Calculated properties

According to r2SCAN with semicore states, an O atom (bonded to 4 In at 2.13 to 2.34 Å) in amorphous InGaZnO4 of low density (5.53 g/cm³) (defect-free, quenched sample 8) (remark: such values missed their lab check; a learned potential made the glass) has an oxygen-17 quadrupolar coupling C_Q of 3.27 MHz.